DFT results

| Crystal | Space group | Functional | Superconducting temperature by anisotropic Eliashberg theory in r2SCAN [K] |
|---|---|---|---|
| Sc<sub>3</sub>AsSe<sub>2</sub> | P-3m1 | anisotropic Eliashberg theory in r²SCAN | 1.4 |
| AgCu<sub>4</sub>Hf | F-43m | anisotropic Eliashberg theory in r²SCAN | 0.5 |
| Bi<sub>5</sub>Sc<sub>6</sub>Te | P-62m | anisotropic Eliashberg theory in r²SCAN | 0.0 |
| Ta4SiC2 | Cmcm | anisotropic Eliashberg theory in r²SCAN | 0.9 |
| AlYC | Cmcm | anisotropic Eliashberg theory in r²SCAN | 0.0 |
| ThY<sub>4</sub>As<sub>5</sub> | I4/m | anisotropic Eliashberg theory in r²SCAN | 0.0 |
| AlNi<sub>3</sub>Sc<sub>3</sub> | Cmcm | anisotropic Eliashberg theory in r²SCAN | 0.0 |
| Pt2SnBi | P-6m2 | anisotropic Eliashberg theory in r²SCAN | 0.4 |